compound & system & method & remark & result \\
\hline
otherwise H-covered Si(001)-2×1 & reaction SiH2Cl2(g) → SiH2Cl* + Cl* (dissociative adsorption) at the two atoms of one dimer (bare Ge and bare Ge), 2.36 nm² cell & transition-state theory on r2SCAN+rVV10 & this method missed its lab check on barriers & log10 of the surface reaction rate constant in s⁻¹, starting from the adsorbed state, at 800 °C 10.5; log10 of the surface reaction rate constant in s⁻¹, starting from the adsorbed state, at 1000 °C 10.7 \\
β-Si3N4(0001) with 6.0 NH2 and 6.0 NH per nm² & reaction N-H* + Zr(NMe2)4 → N-Zr(NMe2)3* + HNMe2 (first ligand exchange), 1.50 nm² cell & transition-state theory on HSE06-D3(BJ)//r2SCAN+rVV10 & r2SCAN+rVV10 missed its lab check on barriers & log10 of the surface reaction rate constant in s⁻¹, starting from the adsorbed state, at 100 °C 4.6; log10 of the surface reaction rate constant in s⁻¹, starting from the adsorbed state, at 200 °C 6.3; log10 of the surface reaction rate constant in s⁻¹, starting from the adsorbed state, at 300 °C 7.4; log10 of the surface reaction rate constant in s⁻¹, starting from the adsorbed state, at 400 °C 8.2 \\
otherwise H-passivated Si(110) surface & reaction AsH2C(CH3)3(g) → AsHC(CH3)3* + H* (dissociative adsorption) at two bonded surface atoms (bare Si and bare Si), 1.25 nm² supercell & transition-state theory on HSE06-D3(BJ)//r2SCAN+rVV10 with a CCSD(T) cluster correction & r2SCAN+rVV10 missed its lab check on barriers & log10 of the surface reaction rate constant in s⁻¹, starting from the adsorbed state, at 400 °C 8.1; log10 of the surface reaction rate constant in s⁻¹, starting from the adsorbed state, at 600 °C 9.3; log10 of the surface reaction rate constant in s⁻¹, starting from the adsorbed state, at 800 °C 10.0; log10 of the surface reaction rate constant in s⁻¹, starting from the adsorbed state, at 1000 °C 10.5 \\
α-cristobalite SiO$_{2}$(101) with single silanols (one OH per surface Si) at 4.9 per nm² & reaction O-Hf(NEt2)3* → O-Hf(NHEt)(NEt2)2* + CH2=CH2 (alkene elimination; following O-H* + Hf(NEt2)4 → O-Hf(NEt2)3* + HNEt2; the grafted Hf is bonded to one O and one OH of the surface), 1.63 nm² supercell & transition-state theory on rev-vdW-DF2//r2SCAN+rVV10 & not checked against measurements & log10 k (s⁻¹) for barrier crossing starting from an intermediate, 100 °C -16.9; log10 k (s⁻¹) for barrier crossing starting from an intermediate, 200 °C -10.5; log10 k (s⁻¹) for barrier crossing starting from an intermediate, 300 °C -6.4; log10 k (s⁻¹) for barrier crossing starting from an intermediate, 400 °C -3.4 \\
(110) surface of molybdenum carrying 0.9 F per nm² on the terrace & etch step *MoF2 + *F → MoF3(g) (the Mo is an adatom, and takes F from the terrace), 1.12 nm² supercell & transition-state theory on rev-vdW-DF2//r2SCAN+rVV10 & not checked against measurements; the products lie above the transition state & log10(k/s⁻¹) for barrier crossing at 25 °C -0.7; log10(k/s⁻¹) for barrier crossing at 250 °C 5.1; log10(k/s⁻¹) for barrier crossing at 600 °C 8.2 \\
hydroxylated monoclinic HfO$_{2}$($\bar{1}$11) with 2.3 terminal and 2.3 bridging OH/nm² & reaction O-H* + O-MoO2Cl* → (O)2MoO2* + HCl (later ligand exchange; following O-H* + MoO2Cl2 → O-MoO2Cl* + HCl; the grafted Mo is bonded to two O of the surface), 1.31 nm² supercell & transition-state theory on ωB97M-V//r2SCAN+rVV10 & r2SCAN+rVV10 missed its lab check on barriers; a higher saddle may lie on the way; a lower path may exist; the saddle may be that of another motion & log10(k/s⁻¹) at 100 °C -28.5; log10(k/s⁻¹) at 200 °C -19.5; log10(k/s⁻¹) at 300 °C -13.6; log10(k/s⁻¹) at 400 °C -9.5 \\
unpassivated Cu(111) surface & reaction MoCl3* → MoCl2* + Cl* (further dissociation; following MoCl5 → MoCl4* + Cl* and then MoCl4* → MoCl3* + Cl*; the grafted Mo is bonded to four Cu of the surface), 0.88 nm² supercell & transition-state theory on r2SCAN+rVV10 & not checked against measurements & log10(k/s⁻¹) at 100 °C 10.1; log10(k/s⁻¹) at 200 °C 10.5; log10(k/s⁻¹) at 300 °C 10.7; log10(k/s⁻¹) at 400 °C 10.9 \\